First-principles data

Cd_Zn (site 1 of 3) in SrZn11 (I41/amd) (1 in every 22 substituted) was studied in DFT (PBEsol), where its ΔE_sub equals -0.02 eV.

N substituting for O (6-fold site) in Ba2SrRuO6 (I4/m) (1 in 24) was studied in DFT (PBEsol) (remark: not the ground state), where its ΔE_sub equals 3.51 eV.